Calculated properties

[PET-OMat-S (machine-learned potential)] La2PSe (space group P4/mmm): formation energy = -1.8 eV per atom
[PET-OMAD-S (machine-learned potential)] Au2ZnSiTe4 (space group I-42m): formation energy = 0.0 eV per atom
[DFT (PBEsol)] hexagonal Al1 Zn3 (space group P6_3/mmc): formation energy = 0.1 eV per atom
[MACE-MPA-0 (machine-learned potential)] monoclinic Ge2 Hf1 O7 Sn1 (space group C2): formation energy = -2.2 eV per atom
[DFT (PBEsol)] tetragonal Al6 Cu1 La2 Si1 (space group P4mm): formation energy = -0.4 eV per atom
[r2SCAN+D3(BJ)-ATM+SOC] Ca4TaNbN6 (space group C2): formation energy = -1.5 eV per atom
[r2SCAN meta-GGA] rhombohedral thallium(I) nitrate (TlNO3) (space group R3m) (remark: doubtful: it relaxed to a cell whose proportions differ from the given one's by over 8%): formation energy = -0.6 eV per atom [experimental value: TlNO3 (Pnma): formation enthalpy = -242.6 kJ/mol (298.15 K)]
[DFT-LDA] rhombohedral ordered InTe0.5Se0.5 (space group R3m): formation energy = -0.4 eV per atom